Computed values

SevenNet-l3i5 (machine-learned potential) gives PbMgBiH (P4/nmm) a formation energy of 0.16 eV/atom.
SCAN+rVV10 predicts that LuAl2N3 (Imm2, orthorhombic) has a mean electron effective mass of 0.48 m_e.
DFT (r2SCAN) gives Sn2Zn2Se3Te (Cm) a formation energy of -0.48 eV/atom.
DD-PBE0 gives oxygen (O) (C2/m, monoclinic) a calculated band gap of 2.97 eV.